First-principles data

HgZn₄Te₅ in Imm2 | GGA-PBEsol | formation energy: -0.34 eV/atom
Ti8In in I4/mmm | HSE (remark: doubtful: it includes the strain energy of another functional's geometry) | formation energy: -0.05 eV/atom
Ag₂BiSbF₈ in I4/mmm | rMS-RPBEl | formation energy: -1.64 eV/atom
Mo3WCr9 in R3m | r2SCAN+rVV10 | formation energy: 0.30 eV/atom
Fe2P-type Pt₂Ge in P-62m | HSE | formation energy: -0.54 eV/atom
Ti₂CrIr in P4/mmm | HSE (remark: doubtful: it includes the strain energy of another functional's geometry) | formation energy: -0.40 eV/atom
RuPd₃Si₃Ge in Pm | HSE (remark: doubtful: it includes the strain energy of another functional's geometry) | formation energy: -0.65 eV/atom
Sb₄Se₃Te₃ in Immm | HSE (remark: doubtful: it includes the strain energy of another functional's geometry) | formation energy: 0.05 eV/atom
KBr3 in R-3m | LAK (remark: doubtful: it includes the strain energy of another functional's geometry) | formation energy: -1.13 eV/atom
Hf₄NbZn₅ in P4/mmm | MACE-MPA-0 (machine-learned potential) | formation energy: -0.14 eV/atom
Mg₂Pb₂TeSSe₂ in P-1 | GGA-PBEsol | formation energy: -0.78 eV/atom
Sr₂Pd in I4/mcm | r2SCAN+D3(BJ)-ATM | formation energy: -0.40 eV/atom